Simulation summary

crystal & case & method & remark & +2/+1 thermodynamic transition level with respect to the VBM of bixbyite In2O3 [eV] & transition level below conduction band of bixbyite In2O3 (+2/+1) [eV] & Fermi level above the amorphous Al2O3 VBM at which charge states +2 and +1 have equal formation energy [eV] & conduction band minimum of amorphous Al2O3 minus the (+2/+1) charge transition level [eV] & +2/0 thermodynamic transition level with respect to the VBM of bixbyite In2O3 [eV] & transition level below conduction band of bixbyite In2O3 (+2/0) [eV] \\
\hline
O vacancy near the a-Al2O3/c-In2O3(001) (bixbyite) interface & layer: amorphous Al2O3, distance from interface 1: 0.1 Å, bonded atoms: 2 Al + 2 In & HSE06 & one site in one model; one charge is only metastable; a nearby site is lower; a lower state of another sort isn't counted; includes a wider rearrangement of the stack; not converged with the cell's size; a lower structure may be missing; this method missed its lab check & 2.82 & -0.22 & 3.00 & 2.44 & 2.67 & -0.06 \\